Computed values

SiO2 layer on Si0.5Ge0.5(001) strained to match silicon in-plane, Si dangling bond (backed by two Si and one Ge, a centre of the Pb family) near the interface, 0.9 Å into the Si0.5Ge0.5 from interface 1, total charge 0, reaction: Si-H + HF → Si-F + H2 | HSE06 (remark: one path at one site in one model; not checked against measurements) | energy of the initial state relative to the neutral passivated site alone and HF in the gas: -0.16 eV | energy of the transition state relative to the neutral passivated site alone and HF in the gas: 1.44 eV | reaction energy from separated reactants to separated products: -0.78 eV